Computed values

Task: estimate the DFT-PBEsol result for the (100) anti-Ruddlesden-Popper Ca4P2O surface (8.9 Å film).
Answer: ionization energy 2.9 eV